Computed values

trigonal Ga$_{3}$In$_{3}$Lu$_{2}$N$_{8}$ (P3m1, No. 156); HSE06 hybrid DFT; energy of formation -0.50 eV per atom
rhombohedral RuTiCN (R$\bar{3}$m, No. 166); r²SCAN+SOC; energy of formation -0.37 eV per atom
AlInGa4P2As4 (C222); PBEsol+D3; energy of formation -0.33 eV per atom
CsLiSnBr5Cl (P1); HSE06 hybrid DFT; energy of formation -1.32 eV per atom